formula	symmetry	system	method	remark	result
B1 C1 La4 Pd2 Zn2	#139	+2.4% [100] uniaxial strain	r2SCAN	-	electronic density of states near the Fermi level (within about 0.2 eV) 0.582 states/eV per atom; strain energy 2.181 meV per atom; uniaxial stress (+ tensile, − compressive) 1.226 GPa
Ni3AgN	Pm-3m	+1.5% biaxial strain in the (001) plane	PBEsol	-	electronic density of states near the Fermi level (within about 0.2 eV) 1.051 states/eV per atom; spin polarization around the Fermi energy -4.81 %; largest local magnetic moment (spin contribution) 0.068 μB; strain energy 5.283 meV per atom; mean biaxial stress (tension positive) 5.080 GPa
TaV2W3	Amm2	-	HSE06	-	electronic density of states near the Fermi level (within about 0.2 eV) 0.677 states/eV per atom
Ti3IrPdIn3	P-6	-	r2SCAN+SOC	-	electronic density of states near the Fermi level (within about 0.2 eV) 0.670 states/eV per atom
Ga1 Ru1 Sr2	#160	-1.5% (0001) biaxial strain	PBEsol	-	electronic density of states near the Fermi level (within about 0.2 eV) 0.815 states/eV per atom; mean Fermi velocity ⟨v_F⟩ 3.597 10⁵ m/s; strain energy 5.167 meV per atom; mean biaxial stress (tension positive) -1.806 GPa
Ru4RhAl	P-6m2	-	MS2	-	electronic density of states near the Fermi level (within about 0.2 eV) 0.979 states/eV per atom
Sb1 Sc1 Te1	#129	-	vdW-DF-cx	-	electronic density of states near the Fermi level (within about 0.2 eV) 0.463 states/eV per atom
Ta3Mo5	Cmmm	-	r2SCAN	-	electronic density of states near the Fermi level (within about 0.2 eV) 0.489 states/eV per atom
ordered Ga0.5Al0.5O	#166	-1.2% [1-100] uniaxial strain	r2SCAN+D4	-	electronic density of states near the Fermi level (within about 0.2 eV) 0.007 states/eV per atom
Au2 Pt3	#166	under +4.5% shear between [11-20] and [0001]	r2SCAN	-	electronic density of states near the Fermi level (within about 0.2 eV) 0.924 states/eV per atom; strain energy 2.613 meV per atom; shear stress 1.192 GPa
Nb3 Se2 Te4	#156	at 2 gigapascals	BEEF-vdW	-	electronic density of states near the Fermi level (within about 0.2 eV) 1.086 states/eV per atom
Ag2 V3	#139	-	r2SCAN	-	electronic density of states near the Fermi level (within about 0.2 eV) 0.737 states/eV per atom
Pb5 Si3	#6	-	r2SCAN+SOC	-	electronic density of states near the Fermi level (within about 0.2 eV) 0.175 states/eV per atom
FeB-type manganese monoboride	#62	-2% (100) biaxial strain	PBEsol	-	electronic density of states near the Fermi level (within about 0.2 eV) 0.703 states/eV per atom; spin polarization around the Fermi energy 33.03 %; largest local magnetic moment (spin contribution) 1.698 μB; strain energy 11.63 meV per atom; mean biaxial stress (tension positive) -11.23 GPa
Zr2AgZn	Pmm2	-	TM	-	electronic density of states near the Fermi level (within about 0.2 eV) 0.840 states/eV per atom; mean Fermi velocity ⟨v_F⟩ 3.312 10⁵ m/s
Mn3AuN	Pm-3m	-	r2SCAN	not the ground state	electronic density of states near the Fermi level (within about 0.2 eV) 0.259 states/eV per atom; spin polarization around the Fermi energy -18.58 %; largest local magnetic moment (spin contribution) 3.470 μB
Ag4 Ca1 Zn1	#216	lattice parameters set to CaMgAg4 values	HSE06	-	electronic density of states near the Fermi level (within about 0.2 eV) 0.452 states/eV per atom
BaCu2As2	P4/nmm	+3.6% shear strain between [001] and [100]	rMS-RPBEl	-	electronic density of states near the Fermi level (within about 0.2 eV) 0.380 states/eV per atom; strain energy 4.770 meV per atom; shear stress 2.125 GPa
Au5 Ge1	#12	-	HSE06	doubtful: it relaxed to a cell whose proportions differ from the given one's by over 8%	electronic density of states near the Fermi level (within about 0.2 eV) 0.267 states/eV per atom
Ru1 Ti2	#123	-	PBEsol	-	electronic density of states near the Fermi level (within about 0.2 eV) 0.902 states/eV per atom; Drude ħω_p (rms average over x, y and z) 4.237 eV; ω_p (basal plane) 4.612 eV; intraband plasma energy for polarisation parallel to the c axis 3.364 eV; direction-averaged resistivity scaling figure of merit (ρ_0λ) 9.753 10⁻¹⁶ Ω m²; bulk resistivity × MFP, basal plane 8.492 10⁻¹⁶ Ω m²
Cd2 Sc1	#191	-	BEEF-vdW	-	electronic density of states near the Fermi level (within about 0.2 eV) 0.833 states/eV per atom; mean Fermi velocity ⟨v_F⟩ 4.525 10⁵ m/s
Ag5 Ni1	#65	+1.5% (001) biaxial strain	HSE06	-	electronic density of states near the Fermi level (within about 0.2 eV) 0.285 states/eV per atom; strain energy 1.532 meV per atom; mean biaxial stress (tension positive) 0.947 GPa
Ag1 Ga6 Zn1	#123	lattice parameters set to MgZnGa6 values	vdW-DF3-opt1	-	electronic density of states near the Fermi level (within about 0.2 eV) 0.370 states/eV per atom
Au1 Hf1 Ni1 Ti1	#99	lattice parameters set to TiTaNiAu values	optB88-vdW	-	electronic density of states near the Fermi level (within about 0.2 eV) 0.608 states/eV per atom; mean Fermi velocity ⟨v_F⟩ 3.504 10⁵ m/s
Au2 Cu3	#139	at 3 gigapascals	PBEsol+SOC	-	electronic density of states near the Fermi level (within about 0.2 eV) 0.295 states/eV per atom
GaAl3N3As	Pm	+1.6% uniaxial strain along [100]	r2SCAN	-	electronic density of states near the Fermi level (within about 0.2 eV) 0.049 states/eV per atom; strain energy 2.647 meV per atom; uniaxial stress (+ tensile, − compressive) 4.048 GPa
Cr1 F6 Mg1	#148	-	PBEsol	-	electronic density of states near the Fermi level (within about 0.2 eV) 0.875 states/eV per atom; spin polarization around the Fermi energy 100 %; largest local magnetic moment (spin contribution) 1.698 μB
MgSc2N	P63/mmc	-	LAK	-	electronic density of states near the Fermi level (within about 0.2 eV) 0.890 states/eV per atom
Ti1 W1	#227	-	HSE06	-	electronic density of states near the Fermi level (within about 0.2 eV) 1.035 states/eV per atom; mean Fermi velocity ⟨v_F⟩ 5.238 10⁵ m/s
B1 Pt2	#194	-	LDA	-	electronic density of states near the Fermi level (within about 0.2 eV) 0.573 states/eV per atom
Cr3 Fe1 Mo2	#166	at 8 gigapascals	LDA	-	electronic density of states near the Fermi level (within about 0.2 eV) 1.370 states/eV per atom
C3 Sc2 Y4	#12	-	optPBE-vdW	-	electronic density of states near the Fermi level (within about 0.2 eV) 0.904 states/eV per atom